First-principles data

Task: estimate the r2SCAN+rVV10 result for CuInSe$_2$(103) covered by PdS$_2$(001).
Answer: work of separation (WoS) 0.353 J/m^2, shortest nearest-neighbour distance across the interface 2.16 Å and interfacial dipole energy -0.245 eV

Task: estimate the r2SCAN+rVV10 result for Cu(100) covered by ScSb(100), lattice match 3.
Answer: work of separation (WoS) 1.90 J/m^2, shortest nearest-neighbour distance across the interface 2.54 Å and contact potential difference -0.259 eV

Task: estimate the r2SCAN+rVV10 result for I4/mcm TlInSe2(110) on I4/mmm Bi2O2Se(112).
Answer: work of separation (WoS) 0.507 J/m^2, shortest nearest-neighbour distance across the interface 2.89 Å and interfacial dipole energy 0.0815 eV

Q: What does r2SCAN+rVV10 give for FeNi$_3$(110) covered by Ta$_2$N(10-10)?
A: The work of separation (WoS) is 4.20 J/m^2, the shortest nearest-neighbour distance across the interface is 1.90 Å and the contact potential difference is -0.163 eV.

Task: estimate the r2SCAN+rVV10 result for BaTe$_3$(100) covered by Ta(110) (remark: this method failed a lab check: work of separation).
Answer: work of separation (WoS) 2.73 J/m^2

Task: estimate the r2SCAN+rVV10 result for R-3m RbNdSe2(10-14) on R-3m RbSmSe2(10-14).
Answer: work of separation (WoS) 0.911 J/m^2, shortest nearest-neighbour distance across the interface 2.93 Å and interfacial dipole energy -0.147 eV

Q: What does r2SCAN+rVV10 give for Ir(110) covered by Pd$_3$S(001)?
A: The work of separation (WoS) is 3.91 J/m^2, the shortest nearest-neighbour distance across the interface is 2.67 Å and the contact potential difference is -0.580 eV.

Q: What does r2SCAN+rVV10 give for orthorhombic BaTiO$_3$(100) covered by V(100) (remark: this method failed a lab check: work of separation)?
A: The work of separation (WoS) is 3.86 J/m^2.